Calculated properties

Q: What does r²SCAN give for RbClO$_{2}$ (Cmcm)?
A: The m$_{e}$* along a is 0.76 m_0, the electron effective mass along b is 1.2 m_0 and the electron effective mass along c is 5.7 m_0.

Task: estimate the r2SCAN+U result for LaCeAl2O6 (P4/mmm).
Answer: electron effective mass 19.00 m_0

Task: estimate the r²SCAN result for the 99Ru Mössbauer spectrum of RuLi$_{2}$TeO$_{6}$ (Pnn2).
Answer: δ(Ru) relative to metallic Ru -0.24 mm/s, electric quadrupole interaction parameter eQV_zz for ruthenium 1.38 mm/s, V$_{zz}$(Ru) 17.9 ×10²¹ V/m² and Ru-site field-gradient asymmetry parameter 0.33

Q: What does r²SCAN give for Rh$_{2}$NiLa$_{2}$ (Immm)?
A: The mean atomic volume is 21 Å³ per atom.

Q: What does r²SCAN give for Pd$_{14}$MgSc (P4/mmm)?
A: The N_3d(E$_{F}$) of Sc in states/(eV·Sc atom) is 0.13 and the N_4d(E$_{F}$) of Pd in states/(eV·Pd atom) is 1.09.

Task: estimate the r2SCAN+U result for CoMgP$_{4}$O$_{12}$ (C2/c).
Answer: average QTAIM atomic volume of Mg 4.7 Å³, average QTAIM atomic volume of Co 9.1 Å³, average QTAIM atomic volume of P 2.8 Å³ and average QTAIM atomic volume of O 15.6 Å³

Task: estimate the r²SCAN result for Sn$_{4}$Pt$_{2}$Mn (R$\bar{3}$m).
Answer: worst-axis resistivity scaling figure of merit ρ$_{0}$ × λ 96.3 ×10⁻¹⁶ Ω m²

Task: estimate the r2SCAN+U+rVV10 result for MoNaKBr$_{6}$ (P$\bar{3}$1c).
Answer: avg. spin mag. moment per Mo (own + induced) 2 μ_B